S⁻ production by DEA to gas-phase NbS₂ with NbS as the neutral fragment | CCSD(T)//ωB97X-D3(BJ) (remark: not checked against measurements) | thermochemical threshold energy at 0 K 3.05 eV
gaseous TiBr4, name: titanium tetrabromide | ωB97M-V without VV10//ωB97X-D3(BJ) | dipole moment 0.00 D
α-cristobalite SiO₂(101) surface with 4.9 single silanol groups per nm², surface O atom (bonded to Si, and to Al of the adsorbate; 0.4 Å below the adsorbate-free surface's top heavy atom) beside the adsorbed product of the step O-AlMe(OiPr)* + NH3 → O-Al(NH2)(OiPr)* + CH4 (earlier: AlMe2(OiPr) monomer binds at O-H and loses Me as CH4), areal coverage of 0.61 per square nanometer | HSE06 ΔSCF on r2SCAN+rVV10 geometries (remark: its lab check passed, but had no case like this; the product may have lower forms) | core-level O 1s binding energy (from the vacuum level of the adsorbate-free surface, calibrated to one measured line) 536.85 eV | core-level O 1s binding-energy shift (relative to the substrate's own line) -1.10 eV
bare W(110) surface, reaction [C2H6N]* + Hf(OtBu)4 → OtBu* + [C2H6N]Hf(OtBu)3 (Hf(OtBu)4 = tetrakis(tert-butoxo)hafnium) at a full inhibitor layer of bis(dimethylamino)dimethylsilane (bound by SiMe2(NMe2)2 → SiC4H12N* + C2H6N*; 1.3 per nm²), in-plane cell area 1.48 nm², pressure of the gas 10 Pa | transition-state theory on r2SCAN+rVV10 (remark: not checked against measurements; from a constrained structure, not a true saddle; with estimated vibrations) | log10 of the prefactor of the reaction from the adsorbed state in s⁻¹ (250 °C) 9.7 | log10 of the rate constant of the reaction from the adsorbed state in s⁻¹ (250 °C) -31.1